* ZrPtS4 [P-1]: HSE06+D3 relative energy E_rel (reference: P2/m ordering) -36.87 meV per atom
* monoclinic Hg3CdZnS2Te3 [Pm]: MACE-MPA-0 (machine-learned potential) E_f -0.30 eV/atom
* tetragonal PbCoSc2 [P4/mmm]: MACE-MPA-0 (machine-learned potential) V/N 19.8 Å^3/atom
* PtIn2GeO6 [R3], +3.6% uniaxial strain along [0001]: DFT-LDA V/N 11.7 Å^3/atom
* tetragonal WHfO4 [P4/nmm], (001) plane strained biaxially by +2%: DFT (r2SCAN) strain perpendicular to the (001) plane -0.887 %
* tetragonal AuAgRb2H6 [I4/mmm]: WC (remark: doubtful) conduction-band effective mass 0.79 mₑ
* orthorhombic WTiO5 [Pmc2_1]: vdW-DF2 conduction-band effective mass 0.96 mₑ
* monoclinic HfSnK2Se4 [P2/m], P2/m-ordered, unlike-pair fraction 46%: hybrid DFT (HSE06) calculated band gap E_g 0.55 eV
* tetragonal AlCdPd2Sr [I-4m2]: DFT (r2SCAN) D_calc 6.771 g/cc, mean NN distance 2.787 Å, average Cd-site bond length (4 nearest neighbors) 2.647 Å
* Nd2MnIr4As3 [P-4m2]: SevenNet-l3i5 (machine-learned potential) (remark: doubtful: it relaxed to a cell whose proportions differ from the given one's by over 8%) lowest Γ-point phonon frequency excluding acoustic modes (imaginary reported as negative) 47.12 cm-1
* cubic nickel monoaluminide (NiAl) [P2_13]: optB88-vdW (remark: doubtful: it includes the strain energy of another functional's geometry) E_f -0.64 eV/atom; vs expt.: NiAl (Pm-3m): formation enthalpy = -117.6 kJ/mol (298 K)
* hexagonal Mo2NbSe4Te2 [P-6m2], uniaxially strained by +1.6% along [11-20], zero transverse strain: rev-vdW-DF2 electronic DOS in a window of about ±0.2 eV centered on the Fermi energy 0.466 states/eV per atom, spin polarization around the Fermi energy -1.17 %, highest spin magnetic moment among all atomic sites 0.177 Bohr magnetons, strain energy E_s 1.557 meV per atom, σ (uniaxial, tension positive) 1.330 GPa
* tetragonal SnPb2SrTe4 [P4/mmm]: DFT (r2SCAN) direction-averaged hole mass m_h (harmonic mean) 0.174 mₑ
* V3Mn2Al [P4/mmm]: PET-OMat-S (machine-learned potential) lowest Γ-point phonon frequency excluding acoustic modes (imaginary reported as negative) 132.5 cm-1
* rhombohedral BiIn2Cu [R3m], at 6 GPa: DFT (r2SCAN) volume strain ε_V -8.380 %
* triclinic AuAl3O6 [P-1], at 2 GPa: SevenNet-0+D3(BJ) (machine-learned potential) V/N 10.1 Å^3/atom